crystal, case, method, remark, equilibrium charge state over the entire bandgap of amorphous InGaZnO4 [e]
vacant oxygen site to which H and F have been added near the boundary between an amorphous SiO2 film and the underlying amorphous InGaZnO4 (model #2), "within non-crystalline InGaZnO4, 0.5 Å from interface no. 2", DFT (r2SCAN), one site in one model; shallow levels aren't counted, 2
H_i point defect near the interface of a-Al2O3 on a-InGaZnO4, "distance to interface 2 = 2.2 Å, in a-InGaZnO4, CN(O) = 1 at q = +1, CN(In) = 1 at q = -1", DFT (r2SCAN), one site in one model; shallow levels aren't counted, 1
H_i point defect near the interface of a-HfO2 on a-InGaZnO4, "distance to interface 2 = 1.0 Å, in a-InGaZnO4, CN(O) = 1 at q = +1, CN(Hf) = 1 and CN(In) = 1 at q = -1", hybrid DFT (HSE06), one site in one model; shallow levels aren't counted, 1